Simulation summary

compound & symmetry & case & functional & remark & interaction energy of the pair (negative for attraction) [eV] \\
\hline
orthorhombic In2Si25C27 & Imm2 & middle one of the dopant pairs & PBE & doubtful: it includes the strain energy of another functional's geometry & -0.294 \\